Simulation summary

crystal	symmetry	system	method	remark	result
Pt4Pd3Sb	I4/mmm	(100) surface, 7.9 Å film	r2SCAN	-	mean nearest-neighbour distance 2.709 Å; film thickness t from the outermost nuclear positions 6.177 Å; minimum interatomic distance 2.663 Å
orthorhombic ordered SnS0.5Se0.5	Pmc2_1, no. 26	nanosheet, 3L	r²SCAN+rVV10	-	mean nearest-neighbour distance 2.657 Å; vertical distance between the top and bottom atoms 14.31 Å; avg. interlayer spacing 5.689 Å
Ra2SrPtO6	Fm-3m	(110) surface, 6.1 Å film	r2SCAN	-	mean nearest-neighbour distance 2.144 Å; film thickness t from the outermost nuclear positions 5.029 Å; minimum interatomic distance 1.875 Å
hexagonal CrPd3Cu3 intermetallic	P6_3/m, no. 176	(0001) slab, 4.4 Å thick film	PBEsol	not the ground state	mean nearest-neighbour distance 2.542 Å; film thickness t from the outermost nuclear positions 2.188 Å; minimum interatomic distance 2.541 Å